First-principles data

Cs4Pd2Te3Se [Pm] by DFT-PBEsol -> heat of formation -0.84 eV atom⁻¹